Calculated properties

PBEsol predicts that the (101) PdAgSn₄ surface (P4/mmm) (film thickness 11.4 Å) (remark: doubtful) has a density of states N(E) averaged over approximately E_F ± 0.2 eV of 0.473 states/eV per atom.